1. activated complex through which SnH(CH3)3 and BH3 exchange ligands in the gas phase to form SnH2(CH3)2 and BH2CH3, singlet path: ωB97X-D3(BJ) breaking Sn–C bond length 2.23 Å, Sn-C Mayer bond order (breaking bond) 0.69, breaking B–H bond length 1.21 Å, B-H Mayer bond order (breaking bond) 0.84, d(Sn–H) of the forming bond 2.34 Å, Mayer bond order (MBO) of the Sn–H bond being formed 0.11